First-principles data

triclinic O1 Se3 Te1 (space group P1, No. 1), biaxial ε$_{∥}$ = +2%, (010) plane by hybrid DFT (HSE06) => lowest optical phonon frequency at Γ (imaginary shown as negative) 30.46 1/cm